First-principles data

## I4/mcm Mo5Si3(110) on I222 Ag2BaSnS4(001)
r2SCAN+rVV10 results
shortest interatomic distance across the interface: 2.33 Å
interfacial dipole energy: -0.0564 eV

## Fm-3m K2S(110)/P2_1/c As2Se3(010) interface
r2SCAN+rVV10 results
work of separation W_sep: 0.398 J/m2
shortest interatomic distance across the interface: 2.32 Å
interfacial dipole energy: -1.61 eV

## Fm-3m LiF(100)/Pna2_1 BiInO3(100) interface
r2SCAN+rVV10 results
work of separation W_sep: 0.480 J/m2
shortest interatomic distance across the interface: 1.97 Å
interfacial dipole energy: -0.168 eV

## Fm-3m Ag(100) on Pa-3 RuS2(100)
r2SCAN+rVV10 results
remark: this method failed a lab check: work of separation
work of separation W_sep: 1.33 J/m2

## Re contact on Si(001)
r2SCAN with HSE06 band edges results
electron Schottky barrier: 0.459 eV
hole Schottky barrier: 0.660 eV
experiment: Re on Si: Schottky barrier for electrons 0.77 eV ((100) face, n-type Si, polycrystalline metal, I-V)

## Pm-3m ScPt(110)/Fd-3m MgAl2O4(110) interface
r2SCAN+rVV10 results
shortest interatomic distance across the interface: 2.00 Å
interfacial dipole energy: 0.0634 eV

## CuNbTe2 [P21/m]
r²SCAN results
remark: the crystal is unstable
exothermicity of the reaction with Mg(s): 1.68 eV per Mg atom

## Y3Si5 contact on SiGe(110)
r²SCAN results
interfacial energy γ: 0.521 J/m2

## P4/nmm PrSF(001)/P4_2/m PdS(001) interface
r2SCAN+rVV10 results
work of separation W_sep: 0.883 J/m2
shortest interatomic distance across the interface: 2.29 Å
interfacial dipole energy: 0.250 eV

## Cmcm InVO4(010) on P63/mmc CuScO2(10-10)
r2SCAN+rVV10 results
work of separation W_sep: 1.30 J/m2
shortest interatomic distance across the interface: 1.88 Å
interfacial dipole energy: 1.80 eV

## AlxGa1−xAs (x = 0.625)/AlxGa1−xAs (x = 0.25) heterojunction, pseudomorphic on AlAs(001)
HSE06 + SOC results
conduction band offset E_c(Al0.25Ga0.75As) − E_c(Al0.625Ga0.375As): -0.141 eV
valence band offset E_v(Al0.625Ga0.375As) − E_v(Al0.25Ga0.75As): -0.223 eV
computed E_g(Al0.625Ga0.375As): 1.96 eV
computed E_g(Al0.25Ga0.75As): 1.60 eV

## P4_2/mnm ZnF2(110)/R-3m RbErS2(0001) interface, fit 3
r2SCAN+rVV10 results
work of separation W_sep: 0.337 J/m2
shortest interatomic distance across the interface: 2.74 Å
interfacial dipole energy: 2.88 eV